Relaxed structures from a DFT study of Si2Cl6 adsorbed on Si-terminated Mo3Si(110) precovered with 3.0 N(CH3)2 per nm²

They can include metastable forms and reference structures, such as a clean host or a free molecule. Learned potentials proposed many of the starting structures, and made any amorphous part.

A slab (C8Cl6H24Mo48N4Si26), relaxed in rev-vdW-DF2 with the first 32 atoms held:
116
Lattice="11.9807 0 0 -3.9936 11.2955 0 0 0 27.5" pbc="T T F"
Si 5.99 0 6
Si 9.984 1.412 6
Si 1.997 2.824 6
Si 5.99 4.236 6
Si -1.997 5.648 6
Si 1.997 7.06 6
Si 5.99 8.472 6
Si -1.997 9.884 6
Mo 0.499 0.706 6.865
Mo 3.494 0.706 6.865
Mo -0.499 3.53 6.865
Mo 8.486 3.53 6.865
Mo 4.493 6.354 6.865
Mo 7.488 6.354 6.865
Mo 0.499 9.178 6.865
Mo 3.494 9.178 6.865
Mo 7.987 0.706 7.729
Mo 5.99 2.118 7.729
Mo 3.994 3.53 7.729
Mo 1.997 4.942 7.729
Mo 0 6.354 7.729
Mo -1.997 7.766 7.729
Mo 7.987 9.178 7.729
Mo 5.99 10.589 7.729
Mo 1.498 2.118 8.594
Mo 10.483 2.118 8.594
Mo 6.489 4.942 8.594
Mo 9.485 4.942 8.594
Mo 2.496 7.766 8.594
Mo 5.491 7.766 8.594
Mo -1.498 10.589 8.594
Mo 1.498 10.589 8.594
Si 0.001 0.004 9.448
Si 3.998 1.406 9.433
Si 7.987 2.827 9.449
Si 0.005 4.229 9.434
Si 3.993 5.65 9.448
Si 7.994 7.054 9.43
Si 0 8.475 9.449
Si 3.998 9.878 9.432
Mo 9.442 0.636 10.348
Mo 6.553 0.792 10.305
Mo 5.449 3.458 10.348
Mo 2.559 3.615 10.306
Mo 1.456 6.283 10.349
Mo -1.432 6.439 10.304
Mo -2.538 9.106 10.349
Mo 6.552 9.263 10.301
Mo 1.998 0.694 11.126
Mo 9.986 3.516 11.125
Mo 5.992 6.343 11.119
Mo 1.998 9.165 11.125
Mo 0.002 2.1 11.164
Mo 7.993 4.926 11.16
Mo 3.994 7.749 11.161
Mo 0.004 10.574 11.163
Mo 4.427 1.984 12.026
Mo 0.436 4.809 12.026
Mo 8.417 7.627 12.02
Mo 4.427 10.457 12.023
Mo 7.581 2.238 12.166
Mo 3.587 5.063 12.163
Mo -0.407 7.885 12.167
Mo 7.574 10.701 12.161
Si 6.068 8.55 12.65
Si 6.072 0.084 12.656
Si 2.078 2.905 12.659
Si -1.914 5.729 12.655
Si 9.973 1.356 12.775
Si 5.992 4.192 12.762
Si 1.988 7.009 12.775
Si -2.004 9.834 12.768
N -3.159 10.33 14.149
N 8.849 1.883 14.171
N 4.868 4.715 14.152
N 0.862 7.532 14.169
H 1.355 1.085 14.261
H 9.478 3.903 14.277
H 5.453 6.747 14.273
H 1.45 9.565 14.276
H 4.412 2.681 14.584
H 0.384 5.505 14.613
H 8.379 8.292 14.59
H 4.35 11.158 14.617
C 1.08 0.257 14.926
C 9.144 3.1 14.944
C 5.149 5.928 14.935
C 1.145 8.751 14.944
C 8.457 0.833 15.125
C 4.492 3.653 15.096
C 0.483 6.477 15.123
C 8.458 9.266 15.099
H 0.163 0.533 15.475
H 8.234 3.435 15.471
H 3.511 3.879 15.546
H 4.24 6.235 15.482
H 0.236 9.063 15.488
H 7.489 1.088 15.591
H -0.489 6.716 15.588
H 7.479 9.489 15.559
H 1.896 0.1 15.656
H 9.935 2.906 15.694
H 5.958 5.743 15.669
H 1.952 8.572 15.681
H 9.223 0.727 15.917
H 5.251 3.565 15.897
H 1.251 6.379 15.914
H -2.756 9.183 15.893
Cl 0.952 3.168 16.808
Cl 4.431 0.727 16.99
Si 2.059 3.029 18.525
Si 3.227 0.996 18.626
Cl 3.39 4.586 18.604
Cl -2.12 10.755 18.733
Cl 0.812 3.12 20.149
Cl 4.381 1.009 20.318

A slab (C8Cl6H24Mo48N4Si26), relaxed in rev-vdW-DF2 with the first 32 atoms held:
116
Lattice="11.9807 0 0 -3.9936 11.2955 0 0 0 27.5" pbc="T T F"
Si 5.99 0 6
Si 9.984 1.412 6
Si 1.997 2.824 6
Si 5.99 4.236 6
Si -1.997 5.648 6
Si 1.997 7.06 6
Si 5.99 8.472 6
Si -1.997 9.884 6
Mo 0.499 0.706 6.865
Mo 3.494 0.706 6.865
Mo -0.499 3.53 6.865
Mo 8.486 3.53 6.865
Mo 4.493 6.354 6.865
Mo 7.488 6.354 6.865
Mo 0.499 9.178 6.865
Mo 3.494 9.178 6.865
Mo 7.987 0.706 7.729
Mo 5.99 2.118 7.729
Mo 3.994 3.53 7.729
Mo 1.997 4.942 7.729
Mo 0 6.354 7.729
Mo -1.997 7.766 7.729
Mo 7.987 9.178 7.729
Mo 5.99 10.589 7.729
Mo 1.498 2.118 8.594
Mo 10.483 2.118 8.594
Mo 6.489 4.942 8.594
Mo 9.485 4.942 8.594
Mo 2.496 7.766 8.594
Mo 5.491 7.766 8.594
Mo -1.498 10.589 8.594
Mo 1.498 10.589 8.594
Si 0.001 0.004 9.448
Si 3.998 1.405 9.433
Si 7.987 2.827 9.449
Si 0.005 4.229 9.434
Si 3.993 5.65 9.448
Si 7.994 7.054 9.43
Si 0 8.475 9.449
Si 3.997 9.878 9.433
Mo 9.442 0.635 10.348
Mo 6.553 0.792 10.306
Mo 5.449 3.458 10.348
Mo 2.559 3.614 10.306
Mo 1.456 6.283 10.349
Mo -1.432 6.439 10.304
Mo -2.538 9.106 10.349
Mo 6.552 9.263 10.301
Mo 1.998 0.694 11.126
Mo 9.986 3.516 11.125
Mo 5.992 6.343 11.119
Mo 1.997 9.165 11.125
Mo 0.001 2.099 11.164
Mo 7.993 4.926 11.159
Mo 3.994 7.749 11.16
Mo 0.003 10.574 11.163
Mo 4.427 1.985 12.026
Mo 0.435 4.808 12.025
Mo 8.417 7.627 12.02
Mo 4.427 10.457 12.024
Mo 7.581 2.239 12.166
Mo 3.587 5.063 12.162
Mo -0.408 7.884 12.167
Mo 7.574 10.701 12.161
Si 6.068 8.55 12.649
Si 6.071 0.083 12.658
Si 2.078 2.905 12.659
Si -1.914 5.729 12.654
Si 9.973 1.355 12.775
Si 5.992 4.193 12.762
Si 1.988 7.01 12.774
Si -2.004 9.833 12.769
N -3.16 10.331 14.149
N 8.852 1.885 14.172
N 4.867 4.717 14.151
N 0.861 7.527 14.169
H 1.357 1.084 14.264
H 9.487 3.902 14.275
H 5.453 6.749 14.272
H 1.439 9.562 14.279
H 4.408 2.684 14.581
H 0.388 5.497 14.61
H 8.375 8.293 14.589
H 4.345 11.162 14.62
C 1.079 0.257 14.928
C 9.152 3.101 14.943
C 5.15 5.93 14.934
C 1.139 8.745 14.946
C 8.458 0.837 15.127
C 4.491 3.655 15.094
C 0.483 6.469 15.121
C 8.454 9.266 15.099
H 0.16 0.535 15.474
H 8.244 3.439 15.472
H 3.512 3.883 15.547
H 4.241 6.236 15.482
H 0.229 9.052 15.491
H 7.493 1.096 15.596
H -0.49 6.705 15.585
H 7.475 9.489 15.557
H 1.891 0.098 15.66
H 9.944 2.905 15.693
H 5.959 5.744 15.667
H 1.948 8.568 15.682
H 9.226 0.727 15.917
H 5.252 3.564 15.893
H 1.251 6.372 15.913
H -2.761 9.182 15.894
Cl 4.494 0.689 16.909
Cl 1.006 3.135 16.872
Si 3.344 0.938 18.586
Si 2.163 2.967 18.554
Cl 3.487 4.532 18.628
Cl -1.994 10.691 18.723
Cl 4.553 0.937 20.241
Cl 0.962 3.018 20.213

A slab (C8Cl6H24Mo48N4Si26), relaxed in rev-vdW-DF2 with the first 32 atoms held:
116
Lattice="11.9807 0 0 -3.9936 11.2955 0 0 0 27.5" pbc="T T F"
Si 5.99 0 6
Si 9.984 1.412 6
Si 1.997 2.824 6
Si 5.99 4.236 6
Si -1.997 5.648 6
Si 1.997 7.06 6
Si 5.99 8.472 6
Si -1.997 9.884 6
Mo 0.499 0.706 6.865
Mo 3.494 0.706 6.865
Mo -0.499 3.53 6.865
Mo 8.486 3.53 6.865
Mo 4.493 6.354 6.865
Mo 7.488 6.354 6.865
Mo 0.499 9.178 6.865
Mo 3.494 9.178 6.865
Mo 7.987 0.706 7.729
Mo 5.99 2.118 7.729
Mo 3.994 3.53 7.729
Mo 1.997 4.942 7.729
Mo 0 6.354 7.729
Mo -1.997 7.766 7.729
Mo 7.987 9.178 7.729
Mo 5.99 10.589 7.729
Mo 1.498 2.118 8.594
Mo 10.483 2.118 8.594
Mo 6.489 4.942 8.594
Mo 9.485 4.942 8.594
Mo 2.496 7.766 8.594
Mo 5.491 7.766 8.594
Mo -1.498 10.589 8.594
Mo 1.498 10.589 8.594
Si 11.973 0.019 9.444
Si 3.995 1.403 9.419
Si 7.997 2.828 9.44
Si -0.002 4.221 9.445
Si 4.007 5.648 9.439
Si 7.978 7.067 9.436
Si 0.005 8.468 9.429
Si 3.998 9.888 9.462
Mo 6.587 0.773 10.302
Mo 5.447 3.444 10.338
Mo 2.548 3.599 10.287
Mo 1.48 6.28 10.329
Mo -1.447 6.404 10.312
Mo -2.554 9.125 10.317
Mo 6.521 9.304 10.306
Mo 9.426 0.642 10.392
Mo 5.993 6.367 11.106
Mo 0.005 10.578 11.085
Mo 1.982 0.672 11.157
Mo -0.009 2.103 11.165
Mo 9.972 3.536 11.151
Mo 7.997 4.948 11.15
Mo 3.978 7.76 11.174
Mo 2 9.155 11.158
Mo 4.384 1.956 11.982
Mo 0.454 4.869 12.025
Mo 8.466 7.71 12.013
Mo -0.435 7.795 11.992
Mo 3.542 5.039 12.091
Mo 7.524 2.297 12.161
Mo 7.589 10.694 12.17
Mo 4.427 10.498 12.252
Si 6.007 0.074 12.631
Si 6.074 8.531 12.625
Si 2.037 2.899 12.656
Si 5.941 4.279 12.707
Si 9.973 1.431 12.809
Si -1.958 5.688 12.838
Si -1.928 9.799 12.8
Si 1.954 6.998 12.874
N 4.852 4.71 14.125
H 5.543 6.709 14.278
H 3.279 0.557 14.354
N -1.2 9.803 14.408
Cl 7.461 2.56 14.608
H 4.411 2.669 14.555
N 9.772 5.408 14.557
N 1.841 7.25 14.617
H 2.289 9.291 14.587
H -0.514 4.184 14.7
H 8.108 6.689 14.702
Cl 7.855 10.317 14.838
C 5.093 5.934 14.91
H -1.765 7.829 14.879
H 1.342 5.24 14.984
Cl 4.459 10.668 14.971
C -0.6 10.979 15.011
C 4.424 3.649 15.058
H 0.481 10.833 15.206
Si 9.344 1.343 15.264
C -1.426 4.439 15.262
C 8.619 5.901 15.284
H 4.141 6.316 15.302
C 2.274 8.451 15.293
H 9.997 3.477 15.402
H 3.406 3.857 15.425
C -1.367 8.724 15.371
H 7.888 5.095 15.479
C 1.486 6.181 15.532
H 3.286 8.337 15.729
H 5.769 5.724 15.757
H -0.397 8.46 15.82
H 5.116 3.589 15.914
Cl 0.943 2.036 16.021
H -1.09 11.207 15.976
H 0.555 6.417 16.079
H 1.595 8.709 16.125
Si 11.403 0.616 16.177
H -2.048 9.022 16.192
H -1.146 4.78 16.276
H 2.28 6.02 16.288
H 8.919 6.333 16.257
Cl 8.694 1.793 17.291
Cl 7.658 10.992 18.014

A slab (C8Cl6H24Mo48N4Si26), relaxed in rev-vdW-DF2 with the first 32 atoms held:
116
Lattice="11.9807 0 0 -3.9936 11.2955 0 0 0 27.5" pbc="T T F"
Si 5.99 0 6
Si 9.984 1.412 6
Si 1.997 2.824 6
Si 5.99 4.236 6
Si -1.997 5.648 6
Si 1.997 7.06 6
Si 5.99 8.472 6
Si -1.997 9.884 6
Mo 0.499 0.706 6.865
Mo 3.494 0.706 6.865
Mo -0.499 3.53 6.865
Mo 8.486 3.53 6.865
Mo 4.493 6.354 6.865
Mo 7.488 6.354 6.865
Mo 0.499 9.178 6.865
Mo 3.494 9.178 6.865
Mo 7.987 0.706 7.729
Mo 5.99 2.118 7.729
Mo 3.994 3.53 7.729
Mo 1.997 4.942 7.729
Mo 0 6.354 7.729
Mo -1.997 7.766 7.729
Mo 7.987 9.178 7.729
Mo 5.99 10.589 7.729
Mo 1.498 2.118 8.594
Mo 10.483 2.118 8.594
Mo 6.489 4.942 8.594
Mo 9.485 4.942 8.594
Mo 2.496 7.766 8.594
Mo 5.491 7.766 8.594
Mo -1.498 10.589 8.594
Mo 1.498 10.589 8.594
Si -0.001 0.002 9.448
Si 4 1.406 9.43
Si 7.987 2.828 9.449
Si 0.004 4.23 9.433
Si 3.995 5.652 9.448
Si 7.992 7.053 9.433
Si 0 8.475 9.449
Si 3.999 9.877 9.434
Mo 9.443 0.635 10.349
Mo 6.555 0.791 10.304
Mo 5.449 3.458 10.349
Mo 2.559 3.615 10.301
Mo 1.455 6.283 10.348
Mo -1.434 6.439 10.305
Mo -2.538 9.106 10.349
Mo 6.553 9.262 10.306
Mo 1.999 0.696 11.119
Mo 9.985 3.518 11.125
Mo 5.992 6.342 11.126
Mo 1.999 9.164 11.125
Mo 0.001 2.101 11.161
Mo 7.99 4.926 11.163
Mo 3.995 7.747 11.164
Mo 0.006 10.574 11.159
Mo 4.424 1.979 12.02
Mo 0.434 4.809 12.024
Mo 8.42 7.632 12.026
Mo 4.429 10.456 12.025
Mo 7.579 2.236 12.167
Mo 3.581 5.053 12.161
Mo -0.406 7.886 12.166
Mo 7.58 10.711 12.163
Si 2.074 2.902 12.65
Si 6.073 0.081 12.654
Si -1.915 5.731 12.657
Si 6.072 8.552 12.659
Si 9.975 1.362 12.775
Si 5.983 4.185 12.768
Si 1.986 7.004 12.775
Si -1.995 9.841 12.762
N 4.829 4.684 14.15
N 8.847 1.881 14.17
N 0.865 7.532 14.172
N -3.119 10.364 14.151
H 1.458 1.1 14.272
H 9.428 3.915 14.278
H 5.353 6.733 14.263
H 1.493 9.552 14.276
H 4.381 2.646 14.59
H 0.355 5.512 14.619
H 8.401 8.331 14.584
H 4.38 11.147 14.611
C 1.156 0.282 14.934
C 9.125 3.1 14.946
C 5.078 5.906 14.927
C 1.164 8.748 14.944
C 8.468 0.823 15.121
C 4.463 3.62 15.1
C 0.474 6.482 15.127
C 8.486 9.303 15.096
H 0.248 0.588 15.482
H 8.215 3.409 15.489
H 4.162 6.183 15.477
H 0.256 9.082 15.477
H 7.494 1.06 15.584
H 3.485 3.844 15.56
H -0.491 6.739 15.597
H 7.508 9.532 15.55
H 1.966 0.097 15.667
H 9.933 2.922 15.683
H 5.894 5.747 15.656
H 1.959 8.554 15.69
H 9.235 0.728 15.914
H 5.229 3.535 15.894
H 1.244 6.373 15.915
H -2.733 9.211 15.894
Cl 5.002 8.79 16.851
Cl 8.488 6.345 16.959
Si 7.304 6.595 18.612
Si 6.133 8.628 18.551
Cl 7.468 10.182 18.633
Cl 5.957 5.053 18.72
Cl 4.907 8.701 20.191
Cl 8.477 6.593 20.292

A slab (C8Cl6H24Mo48N4Si26), relaxed in rev-vdW-DF2 with the first 32 atoms held:
116
Lattice="11.9807 0 0 -3.9936 11.2955 0 0 0 27.5" pbc="T T F"
Si 5.99 0 6
Si 9.984 1.412 6
Si 1.997 2.824 6
Si 5.99 4.236 6
Si -1.997 5.648 6
Si 1.997 7.06 6
Si 5.99 8.472 6
Si -1.997 9.884 6
Mo 0.499 0.706 6.865
Mo 3.494 0.706 6.865
Mo -0.499 3.53 6.865
Mo 8.486 3.53 6.865
Mo 4.493 6.354 6.865
Mo 7.488 6.354 6.865
Mo 0.499 9.178 6.865
Mo 3.494 9.178 6.865
Mo 7.987 0.706 7.729
Mo 5.99 2.118 7.729
Mo 3.994 3.53 7.729
Mo 1.997 4.942 7.729
Mo 0 6.354 7.729
Mo -1.997 7.766 7.729
Mo 7.987 9.178 7.729
Mo 5.99 10.589 7.729
Mo 1.498 2.118 8.594
Mo 10.483 2.118 8.594
Mo 6.489 4.942 8.594
Mo 9.485 4.942 8.594
Mo 2.496 7.766 8.594
Mo 5.491 7.766 8.594
Mo -1.498 10.589 8.594
Mo 1.498 10.589 8.594
Si 11.973 0.019 9.444
Si 3.995 1.403 9.419
Si 7.997 2.828 9.44
Si -0.002 4.221 9.445
Si 4.007 5.648 9.439
Si 7.978 7.067 9.437
Si 0.004 8.468 9.429
Si 3.998 9.888 9.462
Mo 6.587 0.773 10.302
Mo 5.447 3.445 10.338
Mo 2.548 3.599 10.287
Mo 1.48 6.28 10.328
Mo -1.448 6.404 10.312
Mo -2.554 9.125 10.317
Mo 6.521 9.304 10.306
Mo 9.426 0.642 10.392
Mo 5.993 6.367 11.107
Mo 0.005 10.578 11.085
Mo 1.983 0.672 11.157
Mo -0.009 2.103 11.166
Mo 9.972 3.537 11.151
Mo 7.997 4.948 11.15
Mo 3.978 7.76 11.175
Mo 2 9.155 11.157
Mo 4.384 1.957 11.983
Mo 0.454 4.867 12.024
Mo 8.467 7.711 12.015
Mo -0.434 7.795 11.991
Mo 3.542 5.039 12.09
Mo 7.524 2.298 12.161
Mo 7.589 10.695 12.168
Mo 4.426 10.497 12.252
Si 6.007 0.074 12.632
Si 6.074 8.531 12.625
Si 2.038 2.899 12.657
Si 5.941 4.281 12.708
Si 9.972 1.431 12.809
Si -1.957 5.687 12.838
Si -1.927 9.798 12.801
Si 1.955 6.997 12.871
N 4.851 4.71 14.126
H 5.536 6.711 14.278
H 3.27 0.566 14.35
N -1.199 9.809 14.409
Cl 7.462 2.565 14.608
H 4.419 2.667 14.559
N 9.771 5.41 14.556
N 1.836 7.249 14.614
H 2.283 9.291 14.591
H -0.544 4.147 14.692
H 8.127 6.717 14.701
Cl 7.862 10.33 14.838
C 5.088 5.935 14.91
H -1.72 7.822 14.88
H 1.302 5.247 14.969
Cl 4.459 10.664 14.969
C -0.612 10.992 15.013
C 4.425 3.649 15.059
H 0.467 10.852 15.22
Si 9.337 1.34 15.266
C -1.437 4.436 15.268
C 8.622 5.916 15.279
H 4.134 6.314 15.3
C 2.274 8.447 15.293
H 9.962 3.498 15.446
H 3.406 3.852 15.423
C -1.359 8.731 15.375
H 7.877 5.122 15.466
C 1.47 6.181 15.524
H 3.289 8.332 15.72
H 5.763 5.728 15.758
H -0.392 8.498 15.847
H 5.115 3.594 15.918
Cl 0.932 2.049 16.038
H -1.113 11.222 15.972
H 0.549 6.43 16.081
H 1.6 8.7 16.131
Si 11.398 0.622 16.182
H -2.065 9.014 16.179
H -1.125 4.796 16.266
H 2.267 5.996 16.272
H 8.925 6.338 16.257
Cl 8.677 1.776 17.293
Cl 7.654 10.988 18.014

A slab (C8Cl6H24Mo48N4Si26), relaxed in rev-vdW-DF2 with the first 32 atoms held:
116
Lattice="11.9807 0 0 -3.9936 11.2955 0 0 0 30" pbc="T T F"
Si 5.99 0 6
Si 9.984 1.412 6
Si 1.997 2.824 6
Si 5.99 4.236 6
Si -1.997 5.648 6
Si 1.997 7.06 6
Si 5.99 8.472 6
Si -1.997 9.884 6
Mo 0.499 0.706 6.865
Mo 3.494 0.706 6.865
Mo -0.499 3.53 6.865
Mo 8.486 3.53 6.865
Mo 4.493 6.354 6.865
Mo 7.488 6.354 6.865
Mo 0.499 9.178 6.865
Mo 3.494 9.178 6.865
Mo 7.987 0.706 7.729
Mo 5.99 2.118 7.729
Mo 3.994 3.53 7.729
Mo 1.997 4.942 7.729
Mo 0 6.354 7.729
Mo -1.997 7.766 7.729
Mo 7.987 9.178 7.729
Mo 5.99 10.589 7.729
Mo 1.498 2.118 8.594
Mo 10.483 2.118 8.594
Mo 6.489 4.942 8.594
Mo 9.485 4.942 8.594
Mo 2.496 7.766 8.594
Mo 5.491 7.766 8.594
Mo -1.498 10.589 8.594
Mo 1.498 10.589 8.594
Si 0.014 0.005 9.438
Si 3.99 1.417 9.444
Si 7.995 2.841 9.429
Si -0.01 4.223 9.432
Si 3.996 5.653 9.429
Si 7.981 7.049 9.44
Si 0.006 8.474 9.448
Si 3.994 9.888 9.465
Mo 9.439 0.647 10.335
Mo 6.566 0.775 10.298
Mo 5.438 3.466 10.337
Mo 2.539 3.62 10.313
Mo 1.413 6.279 10.323
Mo -1.432 6.431 10.318
Mo -2.529 9.093 10.332
Mo 6.522 9.253 10.323
Mo 0.002 2.13 11.15
Mo 9.99 3.53 11.135
Mo 3.975 7.739 11.128
Mo 0.015 10.603 11.134
Mo 2.014 0.716 11.169
Mo 7.971 4.93 11.156
Mo 5.973 6.337 11.159
Mo 1.997 9.18 11.165
Mo 7.564 2.193 12.046
Mo 8.386 7.672 12.015
Mo 7.569 10.681 11.998
Mo 4.464 2.061 12.063
Mo 0.425 4.863 12.113
Mo 3.537 5.013 12.077
Mo 4.459 10.515 12.146
Mo -0.443 7.88 12.16
Si 6.084 0.098 12.679
Si 2.057 2.909 12.689
Si -1.964 5.715 12.68
Si 1.923 6.98 12.681
Si 6 8.49 12.733
Si -2.036 9.862 12.744
Si 9.996 1.378 12.832
Si 5.979 4.191 12.823
N -1.197 9.007 14.164
N 5.197 9.305 14.179
H 3.433 8.139 14.258
H 0.506 10.259 14.259
N 10.155 1.849 14.526
H 7.103 6.243 14.466
N 5.957 4.486 14.566
H 9.045 7.865 14.61
H 6.973 10.381 14.622
H 0.176 1.24 14.725
H 8.156 2.505 14.659
C 4.109 8.672 14.937
C -0.144 9.69 14.933
H 4.79 2.778 14.959
H 9.371 3.769 15.018
C 9.143 2.685 15.131
C -2.06 8.295 15.122
C 6.092 9.966 15.14
C -0.549 1.919 15.201
H -0.114 2.943 15.168
C 6.683 5.557 15.217
C 5.339 3.564 15.501
H 0.468 8.943 15.467
H 3.534 9.447 15.471
H -1.5 7.47 15.594
H 5.569 10.798 15.638
H 4.509 7.954 15.678
H -0.586 10.385 15.673
H 7.518 5.166 15.832
H 6.017 6.134 15.888
H -2.416 8.989 15.908
H 6.442 9.24 15.899
H 6.096 3.074 16.146
H 9.044 2.463 16.211
H 4.623 4.092 16.16
H 11.325 1.631 16.264
Cl 2.459 1.549 17.815
Cl 7.98 10.716 18.544
Si 1.82 0.131 19.149
Cl -0.829 9.879 19.197
Si 1.647 1.047 21.301
Cl 0.31 2.597 21.285
Cl 3.484 1.734 21.889
Cl -2.99 10.895 22.597
